Calculated properties

interstitial W inside the layer of free-standing monolayer WSi2N4 / r²SCAN+rVV10 (remark: the same atoms are lower as another defect; not checked against measurements) / binding energy of the free neutral atom to the sheet (positive if bound): -2.10 eV
single B atom adsorbed on a suspended 2H-MoTe2 monolayer / rev-vdW-DF2 (remark: the same atoms are lower as another defect; not checked against measurements) / binding energy of the free neutral atom to the sheet (positive if bound): 2.77 eV
intralayer Ru interstitial in free-standing monolayer 2H-WS2 / HSE06 (remark: the same atoms are lower as another defect; not checked against measurements) / binding energy of the free neutral atom to the sheet (positive if bound): -0.34 eV
single Cl atom adsorbed on a suspended 2H-WTe2 monolayer / HSE06 (remark: not checked against measurements) / binding energy of the free neutral atom to the sheet (positive if bound): 1.05 eV
F/2H-MoS2 (adatom on a free-standing monolayer, εxx = εyy = +4%) / rev-vdW-DF2 (remark: depends on the cell's size; not checked against measurements) / binding energy of the free neutral atom to the sheet (positive if bound): 1.79 eV
adsorbed Pt atom (Pt_ad) on free-standing monolayer 1T-SnSe2 / rev-vdW-DF2 (remark: the adatom has sunk in, nearly as a split interstitial; not checked against measurements) / binding energy of the free neutral atom to the sheet (positive if bound): 5.51 eV
adsorbed N atom (N_ad) on free-standing monolayer 1T-HfSe2 / rev-vdW-DF2 (remark: the same atoms are lower as another defect; not checked against measurements) / binding energy of the free neutral atom to the sheet (positive if bound): 2.24 eV
interstitial H inside the layer of free-standing monolayer GaSe / r²SCAN+rVV10 (remark: not checked against measurements) / binding energy of the free neutral atom to the sheet (positive if bound): 0.77 eV